First-principles data

According to HISS, the (10-10) surface of YPd2ZnGa2 (P-3m1) (11.0 Å film) has a calculated band gap of 0.00 eV.

According to r2SCAN, Mn₂Ga₅ (P4/mbm, no. 127) has a lattice parameter a of 8.798 angstrom and a lattice parameter c of 2.692 angstrom. In experiments on it, a = 8.803, c = 2.694 Å (Mn2Hg5 type).

According to r2SCAN, Cu_Pt (site 3 of 3) in Y₂TaPt₄Ge₃ (C222, no. 21) (on 1 of 12 sublattice sites) has a DOS near EF (about ±0.4 eV) of 0.502 states/eV per atom.

According to PET-OMat-S (machine-learned potential), Cd_Cu in CuNO₃ (R-3c, no. 167) (on 1 of 8 sublattice sites) has a substitution energy of -0.67 eV.

According to MACE-MPA-0 (machine-learned potential), the (11-20) surface plane of NiAs-type ScTe (18.2 Å thick film) has a γ_surf of 0.67 J/m2.

According to HSEsol, neutral Ru_Th in ThRuSi₃ (I4mm, no. 107) (25 atoms/cell) has a DOS near EF (about ±0.4 eV) of 0.279 states/eV per atom.

According to HSEsol, a nanosheet of SbGaTe₃ (P2₁/m, no. 11) (1 monolayer) has a calculated smallest direct gap of 0.935 eV.

According to LDA+U, the (100) surface plane of GdZnAsO (P4/nmm, no. 129) (7.9 Å thick film) has a maximum atom-resolved spin moment of 6.866 μ_B.

According to PET-OMat-S (machine-learned potential), Na_Li in CsLiHgTe₂ (I-4m2, no. 119) (on 1 of 5 sublattice sites) has a substitution energy of 0.24 eV.

According to LDA, AgAl₅ (P3m1, no. 156) has a DOS near EF (about ±0.4 eV) of 0.365 states/eV per atom.

According to PBEsol, Ti5IrGa2 (I4/mmm) has a formation energy per atom of -0.54 eV atom⁻¹.

According to HSE06+D3(BJ), neutral Hfᵢ in Hf₄S₅Te₃ (Pm, no. 6) (24-atom cell, μi = μi(pure element)) (remark: doubtful: it includes the strain energy of another functional's geometry) has an E_f of -0.76 eV.